Simulation summary

At the MACE-MPA-0 (machine-learned potential) level, C4Si3Ti (P3m1, No. 156) shows a shear modulus (Hill average) of 95.33 GPa, a Young's modulus (Hill average) of 247.0 GPa, an elastic constant C11 of 382.9 GPa, an elastic constant C12 of 136.6 GPa, an elastic constant C13 of 94.06 GPa and an elastic constant C33 of 397.7 GPa.